formula  symmetry  case  theory  remark  result
W-doped MgZnO2 (Pmc2₁), 6.25% W_Zn, 1.3×10²¹ cm⁻³  -  ordered alloy, periodic array of neutral dopants, at the undoped r2SCAN lattice, site symmetry 1, no spin-orbit coupling  HSE06 on r²SCAN geometries  not checked against measurements; another form is close in energy, and other methods may prefer it; one dopant per cell can't show mixed charge states  ratio of free-carrier concentration in the host bands to dopant concentration 0.00
otherwise bare GaN (10-10) face strained −1.5% parallel to the surface  -  reaction CH3* + H* → CH4(g) (recombinative desorption) at two bonded surface atoms (Ga-CH3 and N-H), 1.28 nm² cell  transition-state theory on HSE06-D3(BJ)//r²SCAN+rVV10  r2SCAN+rVV10 missed its lab check on barriers  log10 of the rate constant in s⁻¹ at 700 °C 1.0; log10 of the rate constant in s⁻¹ at 900 °C 3.1; log10 of the rate constant in s⁻¹ at 1100 °C 4.6
polar orthorhombic (Pca21) Hf0.75Zr0.25O2 with Gd on 12.5% of the cation sites and compensating vacancies on 3.12% of the O sites  -  stress-free, one quasi-random Hf21Zr7Gd4O62 cell, uniform polarization reversal through the tetragonal structure  HSE06 on r²SCAN+rVV10 geometries  4f levels left out  calculated energy band gap (at the transition state) 5.57 eV
CH2 on Al/Ru-terminated RuAl(110)  -  -  rev-vdW-DF2  -  total net Bader charge summed over the adsorbate atoms -0.63 e; ΔWF on adsorption, 1.01 nm² per adsorbate -0.11 eV; highest harmonic vibrational frequency of the adsorbate 2920 cm^-1
CoPtO2  R-3m  averaged over orientations, single crystal with fully diffuse surfaces  r²SCAN with spin–orbit coupling + a Boltzmann size-effect model  not checked against measurements; its bulk resistivity comes from a calculation that missed its lab check  electrical resistivity at T = 295 K for a square cross-section interconnect line with 5 nm width 45800 uOhm cm; electrical resistivity at T = 295 K for a square cross-section interconnect line with 10 nm width 23600 uOhm cm; electrical resistivity at T = 295 K for a square cross-section interconnect line with 20 nm width 12500 uOhm cm; electrical resistivity at T = 295 K for a square cross-section interconnect line with 50 nm width 5860 uOhm cm
reaction Ni(Me-amd)2* → Ni(Me-amd)* + Me-amd* on Al-terminated NiAl(100)  -  Me-amd: N,N'-dimethylacetamidinate  harmonic transition-state theory on rev-vdW-DF2  this method missed its lab check on barriers  log10(k1/s⁻¹), forward step, T = 200 °C 10.8; log10(k1/s⁻¹), forward step, T = 300 °C 11.1; log10(k1/s⁻¹), forward step, T = 400 °C 11.4; log10 of the reverse rate constant in s⁻¹ at 300 °C, per site at unit coverages 3.1; log10 of the probability of reaction per surface impingement from the gas at 300 °C 0.0
hexagonal molybdenum monophosphide  P-6m2, No. 187  WC-type structure, in shear on (0001) along [1-100], other stresses relaxed  r2SCAN  -  minimum Mo–P distance at maximum stress among atoms that are neighbors in the unstrained crystal 2.31 Å; maximum Mo–P bond length at peak stress (bonds as defined in the unstrained crystal) 2.80 Å
hexagonal titanium  P63/mmc, No. 194  free-standing [2-1-10] nanowire (d = 1.16 nm), 18 atoms per repeat, 300 K, current along the wire  PBEsol on rescaled r²SCAN geometries  not checked against measurements; partly reconstructed from the ideal cut; a lower magnetic state may have been missed; another spin state competes  ballistic conductance Gb with EF shifted by -0.2 eV 8.52 G₀; ballistic conductance Gb with EF shifted by -0.1 eV 9.06 G₀; ballistic conductance Gb with EF shifted by +0.1 eV 8.45 G₀; ballistic conductance Gb with EF shifted by +0.2 eV 6.93 G₀
cyclo[CH(SiI2)CHCHCHCH]* → cyclo[CH(SiI)CHCHCHCH]* + I* step on tetragonal MoSi2(110) (Mo/Si termination)  -  -  harmonic transition-state theory on rev-vdW-DF2  this method missed its lab check on barriers; the saddle has no imaginary mode on a rigid slab  log10(k1/s⁻¹), forward step, T = 200 °C 7.2; log10(k1/s⁻¹), forward step, T = 300 °C 8.1; log10(k1/s⁻¹), forward step, T = 400 °C 8.7; log10 of the reverse rate constant in s⁻¹ at 300 °C, per site at unit coverages 6.0
7-cation-layer free-standing (0001) slab of hexagonal wurtzite ZnO (P63mc)  -  2×2 cell, with 2 × (OH⁻ added on the positive face and H⁺ added on the negative face) per 36 Å² cell  r²SCAN+rVV10  not checked against measurements  polar displacement ratio u_mid/u_bulk (mid-film component along u_bulk) 103 %; magnitude of the in-plane cation–anion polar displacement at the film center 0.001 Å; polar shift of the cation sublattice against the anion sublattice at the slab center, toward the positive face 0.641 Å
amorphous oxide with a metal composition of In:Ga:Zn = 5:1:6  -  metal with a share of the trapped electrons at an O vacancy holding one H (charge -1; with two electrons trapped on metals)  r2SCAN  such values missed their lab check, which had only other elements; a learned potential made the glass; most sites may ionize in a larger cell; some sites aren't minima in HSE06; some sites include a lasting rearrangement of the glass; most sites are probably less stable than at charge +1  mean absolute ¹¹⁵In NQCC (C_Q) for the 11 sites with 4 O in the first coordination shell 235 MHz
the reaction NH3* → NH2* + H* on Ir(211) precovered with 1.6 (MeCp) per nm²  -  1.82 nm² cell  rev-vdW-DF2  -  N-H bond length in the transition state (breaking bond) 1.58 Å; TS imaginary mode frequency with a frozen slab (absolute value) 964 cm^-1; q_Bader(ads) at the TS -0.12 e; ZPE correction to the forward barrier -0.23 eV
GeS2 with an amorphous structure  -  one Kr atom, at one cell's bottleneck, in a ring of 12 Ge and 12 S atoms, centred 2.74 Å from the nearest atom of the undisturbed glass, closest contact Kr to S 3.21 Å  r²SCAN+rVV10  not checked against measurements; a learned potential made the glass  bottleneck energy of the easiest permeation path through the glass, relative to the permeant in vacuum 0.34 eV; activation energy for diffusion, from the most stable site to the top of the easiest path through the glass 0.65 eV; ΔZPE (permeation barrier) 0.01 eV
Al2Lu  Fd-3m  interstitial C next to a vacancy of Lu  r2SCAN  not checked against measurements; a host atom left its site as it relaxed  ΔEf relative to the most stable C site (Al-rich limit set by E_f = 0 for a native defect) 0.43 eV; ΔEf relative to the most stable C site (Lu-rich limit set by E_f = 0 for a native defect) 2.75 eV; ΔEf relative to the most stable C site (midpoint chemical potentials) 1.59 eV
shorted capacitor with a tetragonal PbTiO3 (001) ferroelectric layer (P4mm) on SrRuO3(001) with SrO termination and under Ir(001)  -  17 cation planes thick, ending in TiO2, cubic perovskite SrRuO3 and fcc Ir strained to fit the film, abrupt single-domain model, polarized away from the top interface, reached by spontaneous reversal from the opposite polarity  r²SCAN+rVV10  not checked against measurements; carriers spilled into the film in r2SCAN+rVV10, so barriers and fields reflect a pinned band edge, not the interface  out-of-plane zero-field polarization of the structure at the film center 76.2 μC/cm2; electric flux density D at mid-thickness of the film 74.7 μC/cm2
homogeneous gas reaction in which Mo(C6H6)(CO)2 oxidatively adds CH3CH2I to afford Mo(C2H5)(C6H6)I(CO)2  -  -  PBE0-D3(BJ)//ωB97X-D3(BJ)  the same calculation in ωB97M-V missed its lab check on transition metals' reaction enthalpies; the path may end in a higher isomer of the product  enthalpy change of the reaction at 298 K -138.8 kJ mol⁻¹